{"compound": "F6HfTa", "space_group": "Fm-3m, cubic", "method": "PBEsol+SOC", "remark": "doubtful: a missing or small moment may come from starting with too little spin, or none", "electronic density of states near the Fermi level (within about 0.2 eV) [states/eV per atom]": 0.849}
{"compound": "AgPd2Zn", "space_group": "P4/mmm, tetragonal", "method": "rMS-RPBEl", "electronic density of states near the Fermi level (within about 0.2 eV) [states/eV per atom]": 0.245}